According to r2SCAN+rVV10, tetragonal (P42/nmc) ZrO2 with Bi on 12.5% of the cation sites and compensating vacancies on 3.12% of the O sites (stress-free, one quasi-random Zr28Bi4O62 cell) has an effective coordination number of Bi of 5.8, a mean bond length of Bi of 2.298 Å, an effective coordination number of Zr of 6.6, a mean bond length of Zr of 2.151 Å, an effective coordination number of O of 3.3 and a mean bond length of O of 2.161 Å.
According to r2SCAN+rVV10, Bi-doped m-ZrO2 (P21/c), 18.8 cat% Bi, with 4.69% compensating O vacancies (no applied stress, one SQS realization with cell contents Zr26Bi6O61) has an effective coordination number of Bi of 5.6, a mean bond length of Bi of 2.274 Å, an effective coordination number of Zr of 6.5, a mean bond length of Zr of 2.144 Å, an effective coordination number of O of 3.3 and a mean bond length of O of 2.160 Å.
At the r2SCAN+rVV10 level, non-polar orthorhombic (Pbcn) HfO2 with Bi on 12.5% of the cation sites and compensating vacancies on 3.12% of the O sites (stress-free, one quasi-random Hf28Bi4O62 cell) shows an effective coordination number of Bi of 5.1, a mean bond length of Bi of 2.267 Å, an effective coordination number of Hf of 5.7, a mean bond length of Hf of 2.078 Å, an effective coordination number of O of 2.8 and a mean bond length of O of 2.090 Å.
According to r2SCAN+rVV10, polar orthorhombic (Pca21) Hf0.5Zr0.5O2 with Bi on 18.8% of the cation sites and compensating vacancies on 4.69% of the O sites (stress-free, one quasi-random Hf13Zr13Bi6O61 cell) has an effective coordination number of Bi of 5.8, a mean bond length of Bi of 2.317 Å, an effective coordination number of Hf of 6.6, a mean bond length of Hf of 2.135 Å, an effective coordination number of Zr of 6.3 and a mean bond length of Zr of 2.134 Å.